Ca3ZnAl4O10 in #29 by G0W0 with spin-orbit coupling → theoretical band gap Eg 6.49 eV
Rb(O2)3 in #15 by r²SCAN → cell volume per atom 15.3 Å³ per atom
Hf2Mn3Ge in P63/mmc, (0001) surface by r²SCAN → surface energy σ 2.39 J/m2
BaPt2SnSb(100) in #11 by r²SCAN → surface energy σ 0.71 J/m2
Pt3CuZn4 in I4/mmm by r²SCAN → ρ 13.68 g/cm3, decomposition energy (negative if stable) 6 meV/atom, E_coh per atom 3.86 eV atom⁻¹, DOS(EF) 0.23 per eV per atom
Zr2TaSi2 in P4/mbm by r²SCAN → bulk modulus B 165 GPa
Ba7NiTa16O48 in #8 by GGA-PBEsol → cell volume per atom 15.2 Å³ per atom
hexagonal YGaO3 in #185 by HSE → formation enthalpy -2.85 eV atom⁻¹